Within HISS, B on Si's site near the interface of SiO2 on Si(001) (model 2) (8.0 Å into the Si from interface 1) (remark: one site in one model; shallow levels aren't counted) is found to have a defect charge stable across the Si bandgap of -1 e.